First-principles data

C4H10N12O8 [C2/c], at 1.5 GPa | PBEsol+D3(BJ) (remark: doubtful: the k-points may have missed a band edge, or a crossing of bands) | m_h* (harmonic average over directions) 2.277 m₀
Cd6Pb2S7Se [P3m1, trigonal] | GLLB-SC | m_h* (harmonic average over directions) 0.498 m₀
scandia [C2/m, monoclinic] | DFT-r2SCAN | m_h* (harmonic average over directions) 2.471 m₀
nickel pyrovanadate [C2/c, monoclinic] | DFT-r2SCAN (remark: not the ground state) | m_h* (harmonic average over directions) 2.999 m₀ | maximum local spin moment 1.636 Bohr magnetons
TaAg2LiSe4 [I-4, tetragonal] | DFT-r2SCAN | m_h* (harmonic average over directions) 0.872 m₀
InLi2RbF6 [R-3, rhombohedral] | DFT-r2SCAN (remark: doubtful) | m_h* (harmonic average over directions) 3.935 m₀
rock-salt SrO [Fm-3m] | vdW-DF2 | m_h* (harmonic average over directions) 0.887 m₀ | VRH shear modulus G 58.62 GPa | Hill Young's modulus E_H 142.8 GPa | C11 166.2 GPa | C12 43.67 GPa [experiment: shear modulus 58.69 GPa (rock salt, single crystal, 298 K, Hill average from single-crystal constants, ultrasonic pulse), Young's modulus 143 GPa (cubic, 293 K, polycrystal average from single-crystal data), C11 173 GPa (NaCl type, single crystal, 298 K), C12 46 GPa (rocksalt)]
C4H5F2NO2 [P21/c, monoclinic], pressurized to 3 GPa | rVV10 (remark: doubtful) | m_h* (harmonic average over directions) 7.343 m₀
BaAl2ZrO6 [R32] | DFT-r2SCAN | m_h* (harmonic average over directions) 1.052 m₀
brannerite-type ZnV2O6 [C2/m], +3% biaxial strain in the (010) plane, other dimensions held | DFT-r2SCAN | m_h* (harmonic average over directions) 1.543 m₀ | total energy per atom referenced to zero strain 8.034 meV/atom | direction-averaged in-plane stress σ_ip (positive for tension) 3.743 GPa
InGa5BP7 [R3m] | DFT-r2SCAN (remark: doubtful: the gap is so narrow that the bands may be inverted) | m_h* (harmonic average over directions) 0.350 m₀
PdRb2H6 [Fm-3m, cubic], -0.5% isotropic strain within the (001) plane | DFT-PBEsol (remark: doubtful) | m_h* (harmonic average over directions) 3.296 m₀
MgZn5S4Se2 [P3m1], at 1 GPa | DFT-PBEsol | m_h* (harmonic average over directions) 0.394 m₀
ZnNa2GeTe4 [I-4, tetragonal], lattice fixed to that of Na2ZnSnTe4 | DFT-PBEsol (remark: doubtful: it relaxed to a cell whose proportions differ from the given one's by over 8%) | m_h* (harmonic average over directions) 0.372 m₀
CTe2 [P42/mnm], at 2 GPa | LDA+SOC (remark: doubtful: the gap is so narrow that the bands may be inverted) | m_h* (harmonic average over directions) 0.732 m₀
Au2ScAsSe4 [I-4] | mBJ | m_h* (harmonic average over directions) 0.831 m₀